Computed values

With DFT (PBEsol), we obtain for Ba<sub>3</sub>AsI<sub>3</sub> (I4<sub>1</sub>32) a direction-averaged CLTE (PBEsol, full QHA, T = 300 K) of 19.2 ppm/°C and a magnitude ratio of negative to positive mode contributions to the CTE at 300 K (PBEsol) of 4 %. With PBEsol, fully quasi-harmonic, we obtain for potassium metagallate (KGaO<sub>2</sub>) (P2<sub>1</sub>2<sub>1</sub>2<sub>1</sub>) a direction-averaged CLTE (PBEsol, full QHA, T = 300 K) of 18.9 ppm/°C. With PBEsol, fully quasi-harmonic, we obtain for the potassium tungsten oxide K<sub>3</sub>W<sub>4</sub>O<sub>12</sub> (P4/mmm) a direction-averaged CLTE (PBEsol, full QHA, T = 300 K) of 4.8 ppm/°C. Calculations on the aluminum rhodium oxide Al<sub>3</sub>RhO<sub>6</sub> (R3) with DFT (PBEsol) yield a direction-averaged CLTE (PBEsol, full QHA, T = 300 K) of 5.7 ppm/°C and a magnitude ratio of negative to positive mode contributions to the CTE at 300 K (PBEsol) of 0.0 %. With PBEsol, fully quasi-harmonic, we obtain for cubic AlLiK<sub>2</sub>F<sub>6</sub> (Fm-3m) a direction-averaged CLTE (PBEsol, full QHA, T = 300 K) of 52.0 ppm/°C. With PBEsol, fully quasi-harmonic, we obtain for MgZn3Te4 (P-4m2) a direction-averaged CLTE (PBEsol, full QHA, T = 300 K) of 7.8 ppm/°C. With DFT (PBEsol), we obtain for Rh4Pt2Al7 (R-3m) a direction-averaged CLTE (PBEsol, full QHA, T = 300 K) of 9.5 ppm/°C and a magnitude ratio of negative to positive mode contributions to the CTE at 300 K (PBEsol) of 0.0 %. With PBEsol, fully quasi-harmonic, we obtain for Sc<sub>5</sub>As<sub>3</sub>P (P4/nmm) a direction-averaged CLTE (PBEsol, full QHA, T = 300 K) of 10.7 ppm/°C. Calculations on ScY<sub>2</sub>C<sub>4</sub>S (Imm2) with PBEsol, fully quasi-harmonic yield a direction-averaged CLTE (PBEsol, full QHA, T = 300 K) of 10.9 ppm/°C. With DFT (PBEsol), we obtain for ordered Li<sub>2</sub>Zr<sub>0.5</sub>Ti<sub>0.5</sub>N<sub>2</sub> (P2) a direction-averaged CLTE (PBEsol, full QHA, T = 300 K) of 14.4 ppm/°C and a magnitude ratio of negative to positive mode contributions to the CTE at 300 K (PBEsol) of 2 %. With PBEsol, fully quasi-harmonic, we obtain for the zirconium niobium silicide ZrNbSi (P4/nmm) a direction-averaged CLTE (PBEsol, full QHA, T = 300 K) of 6.1 ppm/°C. Calculations on PtZnGa (F-43m) with DFT (PBEsol) yield a direction-averaged CLTE (PBEsol, full QHA, T = 300 K) of 9.8 ppm/°C and a magnitude ratio of negative to positive mode contributions to the CTE at 300 K (PBEsol) of 14 %. Calculations on WSrKCsO<sub>5</sub> (P4/nmm) with DFT (PBEsol) yield a direction-averaged CLTE (PBEsol, full QHA, T = 300 K) of 19.3 ppm/°C and a magnitude ratio of negative to positive mode contributions to the CTE at 300 K (PBEsol) of 0.0 %. With DFT (PBEsol), we obtain for cobalt phosphosulfide (CoPS) (Pca2<sub>1</sub>) a direction-averaged CLTE (PBEsol, full QHA, T = 300 K) of 6.9 ppm/°C and a magnitude ratio of negative to positive mode contributions to the CTE at 300 K (PBEsol) of 0.0 %. With DFT (PBEsol), we obtain for Lu2CdSnO6 (R3) a direction-averaged CLTE (PBEsol, full QHA, T = 300 K) of 6.3 ppm/°C and a magnitude ratio of negative to positive mode contributions to the CTE at 300 K (PBEsol) of 2 %. With DFT (PBEsol), we obtain for ordered Hg<sub>0.5</sub>Zn<sub>0.5</sub>Te (I-42d) a direction-averaged CLTE (PBEsol, full QHA, T = 300 K) of 8.0 ppm/°C and a magnitude ratio of negative to positive mode contributions to the CTE at 300 K (PBEsol) of 29 %.